Simulation summary

crystal  symmetry  theory  result
IrPSe  Pbca  r2SCAN shifted to the HSE06 gap  n(0) 3.57; high-frequency relative permittivity 12.8; RI at 589 nm 4.01; optical birefringence (λ → ∞) 0.038; birefringence at a wavelength of 589 nm 0.037; E_onset (direct absorption, α = 1/μm) 2.58 eV
Tl3BiPu2Se6  C2/m  r2SCAN+rVV10 shifted to the HSE06 gap  n(0) 3.03; high-frequency relative permittivity 9.16; RI at 589 nm 3.51; optical birefringence (λ → ∞) 0.044; birefringence at a wavelength of 589 nm 0.176; E_onset (direct absorption, α = 1/μm) 1.56 eV
Li3Mn2PaSe6  C2/m, monoclinic  r2SCAN shifted to the HSE06 gap  n(0) 2.63; high-frequency relative permittivity 6.90; RI at 589 nm 2.95; optical birefringence (λ → ∞) 0.190; birefringence at a wavelength of 589 nm 0.332; E_onset (direct absorption, α = 1/μm) 2.42 eV
La3AsS5Br2  Cc, monoclinic  r2SCAN+rVV10 shifted to the HSE06 gap  n(0) 2.44; high-frequency relative permittivity 5.94; RI at 589 nm 2.57; optical birefringence (λ → ∞) 0.046; birefringence at a wavelength of 589 nm 0.059; Abbe number V_d 14
PuVO5  C2/c, monoclinic  r2SCAN shifted to the HSE06 gap  n(0) 2.24; high-frequency relative permittivity 5.03; RI at 589 nm 2.43; optical birefringence (λ → ∞) 0.319; birefringence at a wavelength of 589 nm 0.482; E_onset (direct absorption, α = 1/μm) 2.58 eV
Ba2MnSi2O7Cl  P4bm, tetragonal  r2SCAN+U shifted to the HSE06 gap  n(0) 1.77; high-frequency relative permittivity 3.15; RI at 589 nm 1.80; optical birefringence (λ → ∞) 0.038; birefringence at a wavelength of 589 nm 0.045; Abbe number V_d 41
Ba2(OH)2ICl  P3m1, trigonal  r2SCAN shifted to the HSE06 gap with spin–orbit coupling  n(0) 1.74; high-frequency relative permittivity 3.04; RI at 589 nm 1.77; optical birefringence (λ → ∞) 0.024; birefringence at a wavelength of 589 nm 0.025; Abbe number V_d 34
Sr4P2Te  Fd-3m, cubic  r2SCAN+rVV10 shifted to the HSE06 gap  n(0) 2.24; high-frequency relative permittivity 5.02; RI at 589 nm 2.47; E_onset (direct absorption, α = 1/μm) 2.81 eV; computed absorption edge offset above E_g 0.72 eV; E_onset (direct absorption, α = 10/μm) 2.99 eV
Cs2UNp2S6  C2/m, monoclinic  r2SCAN+rVV10 shifted to the HSE06 gap  n(0) 2.41; high-frequency relative permittivity 5.78; RI at 589 nm 2.36; optical birefringence (λ → ∞) 0.575; birefringence at a wavelength of 589 nm 0.744; E_onset (direct absorption, α = 1/μm) 1.78 eV
C3H3MnNaO6  P2_13, cubic  r2SCAN+U+rVV10 shifted to the HSE06 gap  n(0) 1.49; high-frequency relative permittivity 2.22; RI at 589 nm 1.50; Abbe number V_d 49; E_onset (direct absorption, α = 1/μm) 5.22 eV; computed absorption edge offset above E_g 0.18 eV
Rb2Zn(H2P2O7)2·2H2O  P-1  r2SCAN shifted to the HSE06 gap  n(0) 1.52; high-frequency relative permittivity 2.32; RI at 589 nm 1.53; optical birefringence (λ → ∞) 0.042; birefringence at a wavelength of 589 nm 0.043; Abbe number V_d 86
C8H16CuN8Pt  P-1, triclinic  r2SCAN+rVV10 shifted to the HSE06 gap  n(0) 1.69; high-frequency relative permittivity 2.86; RI at 589 nm 1.71; optical birefringence (λ → ∞) 0.154; birefringence at a wavelength of 589 nm 0.161; Abbe number V_d 43
NH4B3H8  Cmcm, orthorhombic  r2SCAN+rVV10 shifted to the HSE06 gap  n(0) 1.65; high-frequency relative permittivity 2.71; RI at 589 nm 1.66; optical birefringence (λ → ∞) 0.081; birefringence at a wavelength of 589 nm 0.087; Abbe number V_d 49
GeAsTe3  P-31m, trigonal  r2SCAN+rVV10 shifted to the HSE06 gap  n(0) 4.51; high-frequency relative permittivity 20.3; RI at 589 nm 5.01; optical birefringence (λ → ∞) 0.588; birefringence at a wavelength of 589 nm 0.287; E_onset (direct absorption, α = 1/μm) 1.07 eV
KSc5S8  C2/m, monoclinic  r2SCAN shifted to the HSE06 gap  n(0) 2.44; high-frequency relative permittivity 5.97; RI at 589 nm 2.63; optical birefringence (λ → ∞) 0.115; birefringence at a wavelength of 589 nm 0.156; E_onset (direct absorption, α = 1/μm) 3.04 eV
Cs3SrMg2H9  P-3m1, trigonal  r2SCAN shifted to the HSE06 gap  n(0) 1.86; high-frequency relative permittivity 3.47; RI at 589 nm 1.92; optical birefringence (λ → ∞) 0.002; birefringence at a wavelength of 589 nm 0.004; Abbe number V_d 21
CaAg2SnS4  I222, orthorhombic  r2SCAN shifted to the HSE06 gap  n(0) 2.44; high-frequency relative permittivity 5.96; RI at 589 nm 2.63; optical birefringence (λ → ∞) 0.148; birefringence at a wavelength of 589 nm 0.196; E_onset (direct absorption, α = 1/μm) 2.56 eV
CsBeScSe3  Cmcm  r2SCAN+rVV10 shifted to the HSE06 gap  n(0) 2.34; high-frequency relative permittivity 5.49; RI at 589 nm 2.52; optical birefringence (λ → ∞) 0.156; birefringence at a wavelength of 589 nm 0.272; E_onset (direct absorption, α = 1/μm) 2.59 eV
C6H8I4N4Pb  C2/c, monoclinic  r2SCAN shifted to the HSE06 gap with spin–orbit coupling  n(0) 2.22; high-frequency relative permittivity 4.92; RI at 589 nm 2.47; optical birefringence (λ → ∞) 0.291; birefringence at a wavelength of 589 nm 0.343; E_onset (direct absorption, α = 1/μm) 1.78 eV
Cs2SeF6  P-3m1, trigonal  r2SCAN shifted to the HSE06 gap  n(0) 1.65; high-frequency relative permittivity 2.71; RI at 589 nm 1.67; optical birefringence (λ → ∞) 0.016; birefringence at a wavelength of 589 nm 0.015; Abbe number V_d 36
BiOS  I4/mmm  r2SCAN+rVV10 shifted to the HSE06 gap  n(0) 2.86; high-frequency relative permittivity 8.18; RI at 589 nm 3.44; optical birefringence (λ → ∞) 0.107; birefringence at a wavelength of 589 nm 0.540; E_onset (direct absorption, α = 1/μm) 1.98 eV
Cs2MgCd2Te4  C2/m, monoclinic  r2SCAN+rVV10 shifted to the HSE06 gap  n(0) 2.45; high-frequency relative permittivity 6.02; RI at 589 nm 2.68; optical birefringence (λ → ∞) 0.102; birefringence at a wavelength of 589 nm 0.168; E_onset (direct absorption, α = 1/μm) 2.56 eV
TbAgCr2O8  I-4m2, tetragonal  r2SCAN shifted to the HSE06 gap  n(0) 2.28; high-frequency relative permittivity 5.22; RI at 589 nm 2.45; optical birefringence (λ → ∞) 0.104; birefringence at a wavelength of 589 nm 0.119; E_onset (direct absorption, α = 1/μm) 2.81 eV
BaPd2F6  I4/mmm, tetragonal  r2SCAN shifted to the HSE06 gap  n(0) 2.02; high-frequency relative permittivity 4.06; RI at 589 nm 2.32; optical birefringence (λ → ∞) 0.463; birefringence at a wavelength of 589 nm 0.855; E_onset (direct absorption, α = 1/μm) 2.61 eV
Ti3SeBr7  P3, trigonal  r2SCAN+U+rVV10 shifted to the HSE06 gap  n(0) 2.23; high-frequency relative permittivity 4.98; RI at 589 nm 2.46; optical birefringence (λ → ∞) 0.147; birefringence at a wavelength of 589 nm 0.291; E_onset (direct absorption, α = 1/μm) 2.37 eV
FrBeCl3  C2/m, monoclinic  r2SCAN+rVV10 shifted to the HSE06 gap  n(0) 1.67; high-frequency relative permittivity 2.79; RI at 589 nm 1.69; optical birefringence (λ → ∞) 0.018; birefringence at a wavelength of 589 nm 0.019; Abbe number V_d 55
Mn6O7F5  Amm2, orthorhombic  r2SCAN+U shifted to the HSE06 gap  n(0) 2.17; high-frequency relative permittivity 4.73; RI at 589 nm 2.33; optical birefringence (λ → ∞) 0.323; birefringence at a wavelength of 589 nm 0.279; E_onset (direct absorption, α = 1/μm) 2.48 eV
CaMgSe2  R-3m, rhombohedral  r2SCAN shifted to the HSE06 gap  n(0) 2.36; high-frequency relative permittivity 5.56; RI at 589 nm 2.48; optical birefringence (λ → ∞) 0.008; birefringence at a wavelength of 589 nm 0.012; Abbe number V_d 15
NaLiHfF6  P-31c, trigonal  r2SCAN shifted to the HSE06 gap  n(0) 1.43; high-frequency relative permittivity 2.06; RI at 589 nm 1.44; optical birefringence (λ → ∞) 0.023; birefringence at a wavelength of 589 nm 0.024; Abbe number V_d 94
Mn5(TeO3)4Cl2  P2_1/c, monoclinic  r2SCAN+U+rVV10 shifted to the HSE06 gap  n(0) 2.01; high-frequency relative permittivity 4.05; RI at 589 nm 2.07; optical birefringence (λ → ∞) 0.099; birefringence at a wavelength of 589 nm 0.112; Abbe number V_d 24
RbKCeCl6  P-31c  r2SCAN+rVV10 shifted to the HSE06 gap  n(0) 1.67; high-frequency relative permittivity 2.79; RI at 589 nm 1.72; optical birefringence (λ → ∞) 0.015; birefringence at a wavelength of 589 nm 0.016; Abbe number V_d 14
LaCrSbO6  Cc  r2SCAN+U shifted to the HSE06 gap  n(0) 2.02; high-frequency relative permittivity 4.09; RI at 589 nm 2.09; optical birefringence (λ → ∞) 0.085; birefringence at a wavelength of 589 nm 0.105; Abbe number V_d 16